Within r2SCAN+D3(BJ)-ATM, a two-dimensional structure of trigonal InSbSe$_{3}$ (P3m1, #156) (1 layer) (remark: doubtful) is found to have an E$_{vac}$ − E$_{CBM}$ of 4.45 eV. Within HSE06, the (010) face of monoclinic thallium copper hafnium selenide (Tl$_{2}$Cu$_{2}$HfSe$_{4}$) (C2/m, #12) (5.8 Å film) is found to have an E$_{vac}$ − E$_{CBM}$ of 3.25 eV. A sheet of Zr4SnSe10 (C2/m) (2 layers) was studied in r2SCAN+D3(BJ), where its E$_{vac}$ − E$_{CBM}$ equals 5.47 eV. rhombohedral CGeSi$_{8}$(11$\bar{2}$0) (R3m, #160) (3.7 Å film) was studied in PBEsol, where its E$_{vac}$ − E$_{CBM}$ equals 4.57 eV.